DFT results

A surface O atom (bonded to 2 H and Al; donating an H bond to Cl, donating an H bond to O; level with the adsorbate-free surface's top heavy atom) beside reacted HCl (split into Cl (with no bond to the surface) and H (on O)) on (3OH + H$_{2}$O)/AlN(0001) with one adsorbate on each top-layer Al (θ = 1.00 nm⁻²) was studied in r2SCAN+rVV10 (remark: the slab has an unscreened polarization field; the surface is metastable, as it has a lower form; other products may be lower), where its shortest O-H bond distance equals 1.02 angstrom, its maximum bond distance r$_{max}$(O–H) equals 1.03 angstrom, its O–Al bond length equals 1.82 angstrom, its H···O distance of the donated hydrogen bond equals 1.55 angstrom and its H···Cl distance of the donated hydrogen bond equals 1.90 angstrom.

A surface O atom (bonded to 2 H and Ge; donating an H bond to Br, donating an H bond to O; level with the adsorbate-free surface's top heavy atom) beside reacted HBr (split into Br (with no bond to the surface) and H (on O)) on Ge(100)-(2×1) with one OH and one H coadsorbed on each dimer in a non-alternating arrangement along the row (θ = 0.78 nm⁻²) was studied in r2SCAN+rVV10 (remark: other products may be lower), where its shortest O-H bond distance equals 0.99 angstrom, its maximum bond distance r$_{max}$(O–H) equals 1.02 angstrom, its O–Ge bond length equals 1.96 angstrom, its H···O distance of the donated hydrogen bond equals 1.81 angstrom and its H···Br distance of the donated hydrogen bond equals 2.04 angstrom.